Computed values

formula, system, theory, remark, result
amorphous InGaZnO4, "O atom (neighbours Zn at 1.94 Å (which has 5 O), Zn at 2.00 Å (4 O), In at 2.06 Å (5 O), Zn at 2.20 Å (6 O); 3.27 Å from the defect) at an O vacancy holding one H (charge -1; as H on metal; the missing O was bonded to 3 In and 1 Ga; nearest metals In at 2.1 Å, In at 2.3 Å, Ga at 2.4 Å, In at 2.6 Å and Ga at 3.7 Å)", LAK ΔSCF on r²SCAN geometries, "not checked against measurements; a learned potential made the glass; metals trap two of the electrons, and in HSE06 such forms are almost never as stable as charge +1; without the cell's charged background, about 0.2 eV higher per unit of positive charge", "O 1s chemical shift in binding energy, referenced to the average of all O sites in the defect-free film -0.94 eV"
amorphous SiO2 layer on beta-Ga2O3(-201), O atom (bonded to 1 Si at 1.60 Å and 1 Ga at 1.82 Å with an angle of 142°; 1.5 Å into the amorphous SiO2 from the interface) in a stack, HSE06 ΔSCF, atoms' shifts narrowly missed their lab check; one small model of the interface; includes this model's interface dipole, O 1s binding energy shift with respect to the average peak position within the β-Ga2O3 -0.04 eV
amorphous In-Zn oxide (In:Zn = 1:3), "O atom (of a hydroxyl; neighbours Zn at 2.09 Å (which has 4 O), Zn at 2.13 Å (5 O), In at 2.19 Å (6 O); H at 0.976 Å; 0.98 Å from the defect) at interstitial H (charge -1; as a hydroxyl; nearest metals Zn at 2.3 Å, Zn at 2.5 Å, Zn at 2.6 Å, In at 2.7 Å and Zn at 3.0 Å)", r²SCAN ΔSCF, "a learned potential made the glass; it may ionize in a larger cell; metals trap two of the electrons, and in HSE06 such forms are almost never as stable as charge +1; without the cell's charged background, about 0.2 eV higher per unit of positive charge", "O 1s chemical shift in binding energy, referenced to the average of all O sites in the defect-free film 1.73 eV"
amorphous 4:1:1 indium-gallium-zinc oxide, "O atom (of a hydroxyl; neighbours Ga at 1.91 Å (which has 4 O), In at 2.24 Å (6 O); H at 0.969 Å; 0.97 Å from the defect) at interstitial H (charge -1; as a hydroxyl; nearest metals Ga at 2.4 Å, In at 2.6 Å, In at 2.7 Å, In at 2.8 Å and In at 3.2 Å)", HSE06 ΔSCF on r²SCAN geometries, "a learned potential made the glass; metals trap two of the electrons, and in HSE06 such forms are almost never as stable as charge +1; includes a lasting rearrangement of the glass; without the cell's charged background, about 0.2 eV higher per unit of positive charge", "O 1s chemical shift in binding energy, referenced to the average of all O sites in the defect-free film 1.67 eV"
OH-terminated α-cristobalite SiO2(101) bearing 4.9 single Si–OH groups per square nanometer, "O atom (in C4H12NO3Si; bonded to C and O) of the adsorbed product of the step O-SiMe2(NMe2)* + O3 → O-SiMe2(NMeCH2-OOOH)* (earlier: SiMe2(NMe2)2 binds at O-H and loses NMe2 as HNMe2), adsorbed at an areal density of 0.61/nm²", r²SCAN ΔSCF on r²SCAN+rVV10 geometries, "not checked against measurements; the product may have lower forms; less sure, as electrons probably drifted into a level that the hole pulls down", O 1s CLS vs. O-bonded O in gas-phase O3 -2.33 eV; core-hole screening component of the O 1s XPS shift relative to O-bonded O in gaseous O3 -1.73 eV
m-HfO2, "Sn-vacancy pair (Sn_Hf–V_O), charge +2, on the O site with 3 Hf at 2.04 to 2.14 Å, atom: O with 3 Hf at 2.08 to 2.41 Å and 1 Sn at 2.13 Å, 2.1 Å from the defect", r²SCAN ΔSCF, such values missed their lab check, O 1s BE shift referenced to the same crystallographic site in the pristine host 0.90 eV; O 1s core-level shift with respect to the site-averaged pristine bulk value 1.14 eV; initial-state O 1s binding-energy shift with respect to the corresponding site in the pristine crystal 1.10 eV; screening contribution to the O 1s binding-energy shift with respect to the corresponding site in the pristine crystal -0.20 eV
Al2O3 on 4H-SiC(0001), O atom (bonded to 2 Al at 1.74 to 1.79 Å with an angle of 114°; 3.1 Å into the amorphous Al2O3 from the interface at the Si face (0001) of 4H-SiC) in a stack, r²SCAN ΔSCF on HSE06 geometries, atoms' shifts narrowly missed their lab check; one small model of the interface, ΔEB(O 1s) referenced to the average line position inside the a-Al2O3 layer -1.36 eV
HfO2/SiO2 gate stack on Si(110), O atom (bonded to 3 Hf at 1.98 to 2.15 Å; 4.3 Å into the amorphous HfO2 from the SiO2/HfO2 interface nearest the channel's upper face) in a stack, r²SCAN ΔSCF on HSE06 geometries, atoms' shifts narrowly missed their lab check; one small model of the interface; includes this model's interface dipole, ΔEB(O 1s) relative to the average inside the amorphous SiO2 on the upper channel face -2.22 eV
monoclinic HfO2(010) between Pt(111) electrodes, O atom (bonded to 4 Hf at 2.13 to 2.31 Å; 4.2 Å into the monoclinic HfO2(010) from the electrode's outer plane) in a stack, r²SCAN ΔSCF, atoms' shifts narrowly missed their lab check; one small model of the interface; the shift's zero is unsure by a few tenths of an eV, O 1s peak shift towards higher binding energy from the average position in monoclinic HfO2(010) at 3 to 5.5 Å from the metal surface -0.03 eV
SiO2/Si(001) interface, "added O atom (bonded to 1 H at 0.96 Å and 1 Si at 1.64 Å with an angle of 119°; 0.6 Å into the amorphous SiO2 from the interface) at a Si dangling bond (backed by three Si, a model of the Pb1 centre) with added OH (charge 0; 0.5 Å into the amorphous SiO2 from the interface) in a stack", r²SCAN ΔSCF on HSE06 geometries, atoms' shifts narrowly missed their lab check; one small model of the interface, O 1s XPS peak shift toward higher binding energy from the average position inside the amorphous SiO2 before the defect is introduced -1.15 eV
Ru(0001) fully covered with fcc-site H, "O atom (in C3H7O; bonded to C, and to 3 Ru of the surface) of reacted acetone (turned into C3H7O (with H from the slab, on Ru)), adsorbed at an areal density of 0.99/nm²", PBEsol ΔSCF on r²SCAN+rVV10 geometries, not checked against measurements; other products may be lower, "core-level O 1s binding-energy shift (relative to O bonded to C in gaseous acetone, after adding the adsorbate-free surface's work function) -1.40 eV"
Ga-Zn-O in the amorphous phase (Ga:Zn at. ratio 1:1), "O atom (neighbours Ga at 1.85 Å (which has 4 O), Ga at 1.92 Å (4 O), Ga at 2.01 Å (5 O), Zn at 2.22 Å (4 O); 2.58 Å from the defect) at an O vacancy (charge +2; the missing O was bonded to 1 Ga and 3 Zn; nearest metals Ga at 2.1 Å, Zn at 2.2 Å, Zn at 2.2 Å, Zn at 2.2 Å and Ga at 3.0 Å)", r²SCAN ΔSCF, "not checked against measurements; a learned potential made the glass; includes a lasting rearrangement of the glass; without the cell's charged background, about 0.2 eV higher per unit of positive charge", "O 1s chemical shift in binding energy, referenced to the average of all O sites in the defect-free film 0.70 eV"
amorphous 1:1:4 indium-gallium-zinc oxide, "O atom (neighbours Ga at 1.83 Å (which has 4 O), Zn at 1.92 Å (4 O), Zn at 1.98 Å (4 O)), quenched, defect-free, sample ID 2", LAK ΔSCF on r²SCAN geometries, not checked against measurements; a learned potential made the glass, "O 1s chemical shift in binding energy, referenced to the average of all O sites in the defect-free film -0.06 eV"
a-HfO2 on a-InGaZn4O7, O atom (bonded to 2 Zn at 2.02 to 2.04 Å and 2 Hf at 2.11 to 2.20 Å; 0.6 Å into the amorphous InGaZn4O7 from the interface) in a stack, HSE06 ΔSCF, atoms' shifts narrowly missed their lab check; one small model of the interface, ΔEB(O 1s) referenced to the average line position inside the a-InGaZn4O7 layer -0.13 eV
orthorhombic Hf0.5Zr0.5O2(100) film on an amorphous SiO2 substrate, "O atom (bonded to 1 Si at 1.69 Å, 1 Zr at 2.20 Å and 1 Hf at 2.48 Å; 2.0 Å from the defect's centre; 0.1 Å into the amorphous SiO2 from the interface) at an O vacancy (charge +2; 1.8 Å into the orthorhombic Hf0.5Zr0.5O2 from the interface) in a stack", HSE06 ΔSCF, atoms' shifts narrowly missed their lab check; one small model of the interface; the alloy is an ordered stand-in, defect-induced shift in the O 1s binding energy of the same atom 1.43 eV
amorphous In-Ga-Zn oxide (In:Ga:Zn = 2:1:1), "O atom (neighbours In at 2.08 Å (which has 5 O), In at 2.16 Å (6 O), In at 2.19 Å (6 O); 2.93 Å from the defect) at an O vacancy holding one H (charge -1; as H on metal; the missing O was bonded to 1 In and 2 Ga; nearest metals Ga at 1.8 Å, In at 2.1 Å, Ga at 2.7 Å, In at 3.2 Å and Zn at 3.3 Å)", r²SCAN ΔSCF, "not checked against measurements; a learned potential made the glass; it may ionize in a larger cell; metals trap two of the electrons, and in HSE06 such forms are almost never as stable as charge +1; includes a lasting rearrangement of the glass; without the cell's charged background, about 0.2 eV higher per unit of positive charge", "O 1s chemical shift in binding energy, referenced to the average of all O sites in the defect-free film -0.90 eV"